Simulation summary

Compound  Space group  Case  Method  Remark  Energy of substitution [eV]
MnPd5S  P4/mmm  Co at the Mn position, 1 in 4  BLYP  doubtful: it includes the strain energy of another functional's geometry  1.33
ilmenite-type ZnSiO3  R-3  Sb substituting for Si, 1 in 8  HSE06 hybrid DFT  -  6.98
Pd25Ge9  P-3  Pt at the Pd position (next to 3 Ge and 9 Pd), 1 in 25  vdW-DF-cx  doubtful: it includes the strain energy of another functional's geometry  0.19
orthorhombic copper germanium selenide  -  S at the Se position (next to 3 Cu and 1 Ge), 1 in 15  DFT (PBEsol)  doubtful: it relaxed to a cell whose proportions differ from the given one's by over 8%  -0.30
CrPtPd6  P4/mmm  Au at the Pt position, 1 in 4  rev-vdW-DF2  doubtful: it includes the strain energy of another functional's geometry  -0.11
BaYAgTe3  Cmcm  Sb substituting for Te (3-fold site), 1 in 18  rev-vdW-DF2  doubtful: it includes the strain energy of another functional's geometry  1.70
2H-copper aluminum oxide  P63/mmc  B at the Cu position, 1 in 8  r2SCAN meta-GGA  -  2.30
Sr2Pd4P3  I-4m2  Cl at the P position (4-fold site), 1 in 15  HSE06 hybrid DFT  -  0.06
BaTlAs  P3m1  Pt substituting for Tl, 1 in 9  HSE06 hybrid DFT  doubtful: it includes the strain energy of another functional's geometry  0.05
Cu2ZnGeTe4  I-4  Sn at the Zn position, 1 in 4  optB88-vdW  doubtful: it includes the strain energy of another functional's geometry  0.92
indium nitride  F-43m  Nb at the In position, 1 in 16  r2SCAN meta-GGA  -  -1.47
Cu2CdSiS4  Pmn21  Na substituting for Cd, 1 in 4  r2SCAN meta-GGA  -  -0.54
Cd4SiSe6  Cc  Al at the Si position, 1 in 4  r2SCAN+D4  doubtful: it includes the strain energy of another functional's geometry  0.31
Ba3SrAs  R-3m  Rb at the Ba position, 1 in 21  HSE06 hybrid DFT  doubtful: it includes the strain energy of another functional's geometry  0.92
PtIn2  Fm-3m  Ta substituting for In, 1 in 16  SG4  -  0.93
CsCl-type RhIn  Pm-3m  Si at the In position, 1 in 16  DFT (PBEsol)  -  -0.14
Mg2LaPd  Cmcm  Pb at the Mg position, 1 in 12  PBEsol+SOC  -  -0.48
AgNCO  P21/m  B at the N position, 1 in 12  rVV10  -  2.27
Sn3O4  P21/c  Lu substituting for Sn (3-fold site), 1 in 12  rVV10  -  -2.15
PtAgBi6  R-3  Cd at the Ag position, 1 in 4  HSE06 hybrid DFT  -  -0.02
In4GaN5  I-4  Si at the N position (next to 4 In), 1 in 15  HSE06 hybrid DFT  -  3.67
A15 Mo3Pt  Pm-3n  W at the Mo position, 1 in 24  DFT (PBEsol)  -  0.13
V3MnIr4  Cmmm  Ni at the Ir position (site 2 of 2), 1 in 16  SevenNet-l3i5 (machine-learned potential)  -  0.51
TaMnCo2  Fm-3m  V substituting for Mn, 1 in 8  DFT (PBEsol)  -  0.31
Zr2PtNiGe4  Pm  Sb at the Ge position (next to 2 Ni and 1 Pt), 1 in 16  HSE06 hybrid DFT  doubtful: it includes the strain energy of another functional's geometry  0.32
YHfZn2  P4/mmm  Li at the Zn position, 1 in 16  r2SCAN+rVV10  -  1.04
Cs3NaPb4  P21/m  Sn at the Pb position (5-fold site), 1 in 16  DFT-LDA  doubtful: it includes the strain energy of another functional's geometry  -0.11
P4N6O  Pnnm  Sb at the P position (next to 4 N), 1 in 16  DFT (PBEsol)  -  4.32
Si5CGe4  P1  P at the Ge position (site 4 of 4), 1 in 12  HSE06 hybrid DFT  doubtful: the cells may differ in a second way, such as a distortion that only some of them made, so their differences needn't come from the stated change  -0.06
Ag3Cu2  R-3m  Pb at the Ag position (next to 12 Ag), 1 in 21  MACE-MPA-0 (machine-learned potential)  -  0.50
pyrite-type palladium pernitride  -  Rh at the Pd position, 1 in 8  DFT (PBEsol)  doubtful  -0.72
In2Si2O7  C2/m  Ti substituting for In, 1 in 8  optB88-vdW  doubtful: it includes the strain energy of another functional's geometry  -3.39